compound, symmetry, case, functional, remark, calculated electronic band gap [eV], experiment
VZrCN, "R3m, No. 160", -0.5% uniaxial strain along [0001], TPSS, -, 0.00, -
ScP (scandium monophosphide), "P6₃/mmc, No. 194", started as wurtzite, DFT-r2SCAN, -, 0.00, ScP (Fm-3m): band gap = 1.1 eV (p to d gap)
UIrSi, "Pnma, No. 62", +1.5% biaxial strain in the (001) plane, EV93, -, 0.00, -
Pb3Nb2O8, R-3m, -, DFT-PBEsol, -, 2.93, Pb3Nb2O8 (phase not stated): band gap = 2.72 eV
As₅P₃, "P1, No. 1", P1 order with 58% unlike pairs, rVV10, doubtful: the gap is so narrow that the bands may be crossed or inverted, 0.09, -
B-diniobium pentoxide, "C2/c, No. 15", -, optB86b-vdW, -, 2.59, Nb2O5 (amorphous): band gap = 3.4 eV
CaH₂ (calcium dihydride), "Fm3̄m, No. 225", +1% biaxial strain in the (001) plane, DFT-HSE06, -, 1.12, -
Ta5Ru, Cmmm, -, DFT-HSE06, -, 0.00, -